DFT results

BaO<sub>3</sub> in Aea2 was studied in DFT-HSE06, where its ΔE<sub>f</sub> equals -1.41 eV per atom. Within DFT-r2SCAN, Sn3PbSe2Te2 in Imm2 (remark: doubtful: the cell and its end members may not have kept one structure) is found to have an E<sub>mix</sub> (ref. Pb<sub>2</sub>SeTe and Sn<sub>2</sub>SeTe, both I41/amd) of 1.894 meV atom⁻¹. a CaYSeS(11-20) slab in R3m (9.9 Å slab) was studied in HISS (remark: doubtful: it includes the strain energy of another functional's geometry), where its γ<sub>surf</sub> equals 1.00 J m-2. a corundum-type In<sub>2</sub>S<sub>3</sub>(10-10) slab (7.6 Å slab) was studied in PBEsol+D3(BJ), where its electron affinity (EA) equals 4.71 eV. Within DFT-r2SCAN, V substituting for Ti (site 1 of 2) in Ba4Ti3O10 in Fmm2 (1 in 6) is found to have a substitution energy of 2.37 eV. Within HSE12s+SOC, an Al<sub>2</sub>B<sub>2</sub>N<sub>3</sub>As(0 1 0) slab in Cm (4.0 Å slab) (remark: doubtful: a label or description may not fit the structure that was computed) is found to have a theoretical bandgap of 1.86 eV. Within DFT-PBEsol, BaCaZnP2 in Cmc21 is found to have a transverse elastic wave velocity in the polycrystal of 2.812 km s⁻¹ and an elastic-constant Debye temperature T<sub>D</sub> of 322.0 K. Within HSEsol, a neutral Sb vacancy in GaGe2Sb in I-42d (32-atom cell) is found to have an electronic density of states near the Fermi level (within about 0.4 eV) of 0.149 states/eV per atom. Within LDA+U, a Hg substitutional on Ag (HgAg) in LiAgSO<sub>4</sub> in I-4 (on 1 of 5 sublattice sites) is found to have a net spin magnetization integrated over the cell of 1 μB and a largest local magnetic moment (spin contribution) of 0.494 μB. Within DFT-HSE06, Nb<sub>4</sub>CrSi<sub>3</sub> in I4/mcm is found to have a theoretical bandgap of 0.00 eV. Within DFT-r2SCAN, a Pb<sub>2</sub>SnSTe<sub>2</sub>(11-20) slab in P3m1 (11.0 Å slab) is found to have an E<sub>vac</sub> − E<sub>VBM</sub> of 4.71 eV. Within revTPSS, Ga<sub>5</sub>AlN<sub>5</sub>As in P3 is found to have a photon energy at which the absorption coefficient reaches 10 μm⁻¹ of 3.195 eV, a reflectance at 589 nm of 24.21 %, a refractive index n (λ = 589 nm) of 2.931, an absorption index k at 589 nm of 0.124, a refractive index n (λ = 193 nm) of 2.368 and an absorption index k at 193 nm of 1.785. a TaMo<sub>6</sub>(11-20) slab in R-3 (11.8 Å slab) was studied in r2SCAN+SOC, where its electronic density of states near the Fermi level (within about 0.2 eV) equals 0.740 states/eV per atom. The (100) surface of SrRuIrSi2 in I-4m2 (8.3 Å film) was studied in MVS, where its E<sub>vac</sub> − E<sub>F</sub> equals 3.96 eV. Within DFT-HSE06, a neutral Si monovacancy (VSi) (site 6 of 13) in Ge<sub>2</sub>Si<sub>13</sub>C in Cm (calculated in a cell of 32 atoms) is found to have an electronic density of states near the Fermi level (within about 0.4 eV) of 0.131 states/eV per atom. Within DFT-PBEsol, a PaCl<sub>4</sub>(0 0 1) slab in I4<sub>1</sub>/amd (13.1 Å slab) is found to have an average nearest-neighbour interatomic distance of 2.637 Å, a z<sub>max</sub> − z<sub>min</sub> of the slab's atomic positions of 12.11 Å and a minimum distance between any two atoms of 2.499 Å. Within DFT (LDA), Cu substituting for Ga in La2InGa in P4/mmm (1 in 8) is found to have an electronic density of states near the Fermi level (within about 0.4 eV) of 0.751 states/eV per atom. YGaF6 in Fm-3m was studied in HISS, where its conduction-band effective mass equals 0.60 mₑ. Within PET-OMat-S+D3(BJ) (machine-learned potential), a neutral Te vacancy (site 6 of 6) in BiInSb2Te6 in P1 (30-atom cell, from the pure elements) is found to have a defect formation energy of 1.65 eV. A Fe substitutional on Ni (FeNi) in SrNi<sub>2</sub>Zn<sub>3</sub> in P6/mmm (on 1 of 12 sublattice sites) was studied in r2SCAN+rVV10, where its electronic density of states near the Fermi level (within about 0.4 eV) equals 0.492 states/eV per atom, its spin polarisation of the electronic states near the Fermi level equals -2.98 %, its net spin magnetization integrated over the cell equals 2.238 μB and its largest local magnetic moment (spin contribution) equals 2.871 μB. Within DFT-r2SCAN, a BeCd<sub>2</sub>SeTe<sub>2</sub>(0 1 0) slab in Imm2 (4.3 Å slab) is found to have an E<sub>vac</sub> − E<sub>VBM</sub> of 5.09 eV. Within DFT (LDA), a BaCaSb(1 0 0) slab in P4/nmm (12.3 Å slab) (remark: doubtful: it includes the strain energy of another functional's geometry) is found to have a γ<sub>surf</sub> of 0.59 J m-2. The (110) surface of Zr8N3O2 in C2/m (5.5 Å film) was studied in vdW-DF3-opt2, where its E<sub>vac</sub> − E<sub>F</sub> equals 3.50 eV. Gd substituting for Ti in cubic SrTiO3 in Pm-3m (25% Gd) was studied in DFT-r2SCAN, where its net spin magnetization integrated over the cell equals 6 μB and its largest local magnetic moment (spin contribution) equals 6.576 μB. Within DFT-r2SCAN, ScFeSi in I4/mmm is found to have a bulk modulus K of 116 GPa. a Pd<sub>7</sub>Ag<sub>2</sub>(11-20) slab in P-31m (9.6 Å slab) was studied in SevenNet-l3i5 (machine-learned potential), where its γ<sub>surf</sub> equals 1.29 J m-2. An Al substitutional on Sn (AlSn) (next to 1 Pt and 1 Sn) in Sr<sub>3</sub>PtSn<sub>3</sub> in P-1 (on 1 of 12 sublattice sites) was studied in optB88-vdW (remark: doubtful: it includes the strain energy of another functional's geometry), where its substitution energy equals 0.63 eV. Within DFT-PBEsol, a neutral Pd vacancy in Ba4Pd3 in I-43d (28-atom cell) is found to have an electronic density of states near the Fermi level (within about 0.4 eV) of 0.577 states/eV per atom. Within PET-OMat-S (machine-learned potential), neutral antisite Cu on the Ge sublattice (CuGe) in Cu<sub>5</sub>Ge in C2/m (36-site supercell, μ_Cu at the Cu-rich limit) is found to have a defect formation energy of -0.03 eV. A (001) film of Rb (about 11 Å thick, with Cs for the outermost Rb) was studied in DFT-PBEsol, where its theoretical bandgap equals 0.00 eV. Within DFT-HSE06, a Se substitutional on O (SeO) (site 4 of 4) in SrPbHf<sub>2</sub>O<sub>6</sub> in Amm2 (on 1 of 18 sublattice sites) (remark: doubtful) is found to have a substitution energy of 4.27 eV. Within DFT-PBEsol, a neutral N monovacancy (VN) (next to 2 Ca, 3 Y and 1 Zr) in CaY<sub>3</sub>Zr<sub>2</sub>N<sub>6</sub> in C2/m (calculated in a cell of 36 atoms) is found to have an electronic density of states near the Fermi level (within about 0.4 eV) of 0.225 states/eV per atom.